First-principles data

[r²SCAN+D3(BJ)] W3TaS7Se (Pm, No. 6), neutral vacancy on the W sublattice (V_W) (next to 4 S and 2 Se), supercell of 24 atoms: DOS within ~0.4 eV of E_F = 0.360 states/eV per atom
[HISS] NiSrTeO6 (P312, No. 149): calculated direct band gap = 4.079 eV
[mTASK] Bi2Ca2Se5 (P-3m1, No. 164), substitutional As on the Se site (As_Se) (next to 3 Bi), 5% As substitution (remark: doubtful: the moment doesn't fit the electron count, so bands are partly filled on this k-mesh): net magnetic moment of the simulation cell (spin only) = 0.556 μB, largest local magnetic moment (spin contribution) = 0.134 μB
[PET-OMat-S (machine-learned potential)] AuNiBaP (P4/nmm, No. 129): average volume per atom = 22 A^3/atom